Computed values

When a free-standing 2D crystal of monoclinic Hf<sub>2</sub>S<sub>2</sub>SeTe (Pm, No. 6) (2 layers) is calculated with rev-vdW-DF2 (remark: doubtful), the workfunction is 5.2 eV.